{"compound": "second intermediate in the aqueous cleavage of the Si-O bond of Si(OH)3-OAl(OH)2(H2O) (a cluster model of a silicate of Al) by acid hydrolysis with H3O⁺", "system": "3 further explicit waters, etchant at 1 mol/L, associative path; at this point: adduct", "method": "ωB97M-V/SMD//B3LYP-D4", "Wiberg bond index of the Si–O bond to the leaving group": 0.43}
{"compound": "intermediate 1 in the scission of the Si-O bond of SiO₂ (cluster model Si(OH)₂F-OSiH₃) by the HF₂⁻ anion in an aqueous medium", "system": "6 further explicit waters, etchant at 1 mol/L, associative path; at this point: adduct", "method": "ωB97M-V/SMD//B3LYP-D4", "Wiberg bond index of the Si–O bond to the leaving group": 0.68, "partial charge on the central Si from IAO population analysis [e]": 1.94, "IAO charge on the leaving O [e]": -1.02}
{"compound": "the second transition state in the aqueous cleavage of the Si-O bond of Si(CH3)(OH)2-OSiH3 (a cluster model of a low-k organosilicate) by water", "system": "4 further explicit waters, in pure water, associative path; at this point: Si-O breaks and H transfer", "method": "ωB97M-V/SMD//B3LYP-D4", "Wiberg bond index of the Si–O bond to the leaving group": 0.36, "partial charge on the central Si from IAO population analysis [e]": 1.77, "IAO charge on the leaving O [e]": -0.94}
{"compound": "first intermediate in the aqueous cleavage of the Si-O bond of Si(NH2)3-OSiH3 (a cluster model of silicon oxynitride) by H2F3⁻", "system": "3 further explicit waters, etchant at 1 mol/L, associative path; at this point: adduct", "method": "ωB97M-V/SMD//B3LYP-D4", "Wiberg bond index of the Si–O bond to the leaving group": 0.66, "partial charge on the central Si from IAO population analysis [e]": 1.80, "IAO charge on the leaving O [e]": -1.02, "Wiberg bond order of the new Si–F bond": 0.48}
{"compound": "second transition state (TS2) on the pathway in which OH⁻ attacks SiF₃-OSi(OH)₃ (a cluster representing SiO₂) in water and breaks its Si–O bond", "system": "no further explicit waters, etchant at 1 mol/L, associative path; at this point: Si-O breaks and H transfer", "method": "ωB97M-V/SMD//B3LYP-D4", "Wiberg bond index of the Si–O bond to the leaving group": 0.12, "partial charge on the central Si from IAO population analysis [e]": 2.09, "IAO charge on the leaving O [e]": -1.12}
{"compound": "the intermediate in the aqueous cleavage of the Si-O bond of Si(OSiH3)(CH3)2-OSiH3 (a cluster model of a low-k organosilicate) by OH⁻ with N(CH3)4⁺", "system": "3 further explicit waters, etchant at 1 mol/L, its parts already together, associative path; at this point: adduct", "method": "ωB97M-V/SMD//B3LYP-D4", "Wiberg bond index of the Si–O bond to the leaving group": 0.43, "partial charge on the central Si from IAO population analysis [e]": 1.64, "IAO charge on the leaving O [e]": -1.02}
{"compound": "first transition state for Si-O bond cleavage by HF with H₃O⁺ in the SiO₂ cluster model Si(OH)₃-OSi(OSiH₃)₃ in water", "system": "3 further explicit waters, etchant at 1 mol/L, its parts already together, associative path; at this point: Si-F forms and H transfer", "method": "ωB97M-V/SMD//B3LYP-D4", "Wiberg bond index of the Si–O bond to the leaving group": 0.68, "partial charge on the central Si from IAO population analysis [e]": 1.92, "IAO charge on the leaving O [e]": -1.00, "WBI(Si–F, forming)": 0.24}
{"compound": "the intermediate in the aqueous cleavage of the Si-O bond of SiF-O at a corner of the prism Si6O9, on the edge between its two triangles, whose other corners bear H (a cluster model of SiO2) by OH⁻", "system": "3 further explicit waters, etchant at 1 mol/L, associative path; at this point: adduct", "method": "ωB97M-V/SMD//B3LYP-D4", "Wiberg bond index of the Si–O bond to the leaving group": 0.63, "partial charge on the central Si from IAO population analysis [e]": 1.90, "IAO charge on the leaving O [e]": -1.01}
{"compound": "the second intermediate in the aqueous cleavage of the Si-O bond of SiF3-OSiH3 (a cluster model of SiO2) by HF", "system": "4 further explicit waters, etchant at 1 mol/L, associative path; at this point: adduct", "method": "ωB97M-V/SMD//B3LYP-D4", "Wiberg bond index of the Si–O bond to the leaving group": 0.53, "partial charge on the central Si from IAO population analysis [e]": 1.98, "IAO charge on the leaving O [e]": -0.98}
{"compound": "the first transition state in the aqueous cleavage of the Si-O bond of Si(OSiH3)(OH)2-OSiH3 (a cluster model of SiO2) by HF2⁻", "system": "6 further explicit waters, etchant at 1 mol/L, associative path; at this point: Si-F forms", "method": "ωB97M-V/SMD//B3LYP-D4", "Wiberg bond index of the Si–O bond to the leaving group": 0.70, "partial charge on the central Si from IAO population analysis [e]": 1.89, "IAO charge on the leaving O [e]": -1.01, "WBI(Si–F, forming)": 0.26}
{"compound": "second transition state in the aqueous cleavage of the Si-O bond of Si(OH)-O at a corner of the cage Si4O6, whose other corners bear H (a cluster model of SiO2) by H3PO4", "system": "3 further explicit waters, etchant at 1 mol/L, associative path; at this point: Si-O breaks and H transfer", "method": "ωB97M-V/SMD//B3LYP-D4", "Wiberg bond index of the Si–O bond to the leaving group": 0.29, "partial charge on the central Si from IAO population analysis [e]": 1.90, "IAO charge on the leaving O [e]": -1.00}
{"compound": "aqueous first transition state of Si-O bond cleavage by HF in Si(CH₃)(OH)₂-OSiH₃, an OSG low-k cluster model", "system": "1 further explicit water, etchant at 1 mol/L, associative path; at this point: Si-F forms and 2 H transfers", "method": "ωB97M-V/SMD//B3LYP-D4", "Wiberg bond index of the Si–O bond to the leaving group": 0.59, "partial charge on the central Si from IAO population analysis [e]": 1.82, "IAO charge on the leaving O [e]": -1.05, "WBI(Si–F, forming)": 0.32}
{"compound": "intermediate in the aqueous cleavage of the Si-O bond of Si(CH3)(OH)2-OSiH3 (a cluster model of a low-k organosilicate) by F⁻", "system": "4 further explicit waters, etchant at 1 mol/L, associative path; at this point: adduct", "method": "ωB97M-V/SMD//B3LYP-D4", "Wiberg bond index of the Si–O bond to the leaving group": 0.50, "partial charge on the central Si from IAO population analysis [e]": 1.80, "IAO charge on the leaving O [e]": -1.03, "Wiberg bond order of the new Si–F bond": 0.44}
{"compound": "intermediate state in Si-O bond cleavage by HF₂⁻(aq) in SiO₂ represented by the cluster Si(OSiH₃)(OH)₂-OSiH₃", "system": "1 further explicit water, etchant at 1 mol/L, associative path; at this point: adduct", "method": "ωB97M-V/SMD//B3LYP-D4", "Wiberg bond index of the Si–O bond to the leaving group": 0.67, "partial charge on the central Si from IAO population analysis [e]": 1.90, "IAO charge on the leaving O [e]": -1.02, "Wiberg bond order of the new Si–F bond": 0.46}
{"compound": "third transition state of the Si-O cleavage reaction in the aqueous etching of SiO₂ by HF (modeled with the Si(OH)F₂-OSiH₃ cluster)", "system": "2 further explicit waters, etchant at 1 mol/L, associative path; at this point: Si-O breaks", "method": "ωB97M-V/SMD//B3LYP-D4", "Wiberg bond index of the Si–O bond to the leaving group": 0.23, "partial charge on the central Si from IAO population analysis [e]": 2.06, "IAO charge on the leaving O [e]": -0.86}
{"compound": "third transition state in the aqueous cleavage of the Si-O bond of Si(CH3)(OH)2-OSi(OH)3 (a cluster model of a low-k organosilicate) by HF with HCl", "system": "3 further explicit waters, etchant at 1 mol/L, its parts already together, associative path; at this point: Si-O breaks and H transfer", "method": "ωB97M-V/SMD//B3LYP-D4", "Wiberg bond index of the Si–O bond to the leaving group": 0.31, "partial charge on the central Si from IAO population analysis [e]": 1.85, "IAO charge on the leaving O [e]": -0.87}
{"compound": "the second intermediate in the aqueous cleavage of the Si-O bond of Si(NH2)3-OSiH3 (a cluster model of silicon oxynitride) by HO2⁻ (keeping its O-O bond)", "system": "3 further explicit waters, etchant at 1 mol/L, associative path; at this point: adduct", "method": "ωB97M-V/SMD//B3LYP-D4", "Wiberg bond index of the Si–O bond to the leaving group": 0.55, "partial charge on the central Si from IAO population analysis [e]": 1.75, "IAO charge on the leaving O [e]": -1.04}
{"compound": "second transition state in Si-O bond breaking of Si(OSiH₃)₂(OH)-OH (a SiO₂ cluster) by H₃O⁺-driven acid hydrolysis in water", "system": "3 further explicit waters, etchant at 1 mol/L, associative path; at this point: Si-O breaks", "method": "ωB97M-V/SMD//B3LYP-D4", "Wiberg bond index of the Si–O bond to the leaving group": 0.20, "partial charge on the central Si from IAO population analysis [e]": 1.93, "IAO charge on the leaving O [e]": -0.74}
{"compound": "IM3 of F⁻-mediated Si-O bond scission in the SiF₃-OSiH₃ cluster (SiO₂ model) in aqueous solution", "system": "4 further explicit waters, etchant at 1 mol/L, associative path; at this point: adduct", "method": "ωB97M-V/SMD//B3LYP-D4", "Wiberg bond index of the Si–O bond to the leaving group": 0.49, "partial charge on the central Si from IAO population analysis [e]": 1.95, "IAO charge on the leaving O [e]": -0.98}
{"compound": "the fourth intermediate in the aqueous cleavage of the Si-O bond of SiF3-OSn(OH)3 (a cluster model of a silicate of Sn) by OH⁻", "system": "3 further explicit waters, etchant at 1 mol/L, associative path; at this point: adduct", "method": "ωB97M-V/SMD//B3LYP-D4", "Wiberg bond index of the Si–O bond to the leaving group": 0.43, "partial charge on the central Si from IAO population analysis [e]": 1.94, "IAO charge on the leaving O [e]": -0.84}
{"compound": "first intermediate in the aqueous cleavage of the Si-O bond of SiF3-OAl(OH)2(H2O) (a cluster model of a silicate of Al) by water (helped by H3PO4)", "system": "3 further explicit waters, etchant at 1 mol/L, associative path; at this point: adduct", "method": "ωB97M-V/SMD//B3LYP-D4", "Wiberg bond index of the Si–O bond to the leaving group": 0.80, "partial charge on the central Si from IAO population analysis [e]": 1.97, "IAO charge on the leaving O [e]": -1.08}
{"compound": "the third transition state in the aqueous cleavage of the Si-O bond of Si(OH)2F-OSi(OH)3 (a cluster model of SiO2) by acid hydrolysis with H3O⁺", "system": "6 further explicit waters, etchant at 1 mol/L, associative path; at this point: Si-O breaks", "method": "ωB97M-V/SMD//B3LYP-D4", "Wiberg bond index of the Si–O bond to the leaving group": 0.10, "partial charge on the central Si from IAO population analysis [e]": 1.99, "IAO charge on the leaving O [e]": -0.90}
{"compound": "third transition state in the aqueous cleavage of the Si-O bond of Si(OH)3-OPO(OH)2 (a cluster model of phosphosilicate glass) by H2F3⁻", "system": "3 further explicit waters, etchant at 1 mol/L, associative path; at this point: Si-O breaks and H transfer", "method": "ωB97M-V/SMD//B3LYP-D4", "Wiberg bond index of the Si–O bond to the leaving group": 0.08, "partial charge on the central Si from IAO population analysis [e]": 1.99, "IAO charge on the leaving O [e]": -0.99}
{"compound": "third transition state in the aqueous cleavage of the Si-O bond of Si(OH)3-OH by HF", "system": "6 further explicit waters, etchant at 1 mol/L, associative path; at this point: Si-O breaks", "method": "ωB97M-V/SMD//B3LYP-D4", "Wiberg bond index of the Si–O bond to the leaving group": 0.26, "partial charge on the central Si from IAO population analysis [e]": 1.94, "IAO charge on the leaving O [e]": -0.75}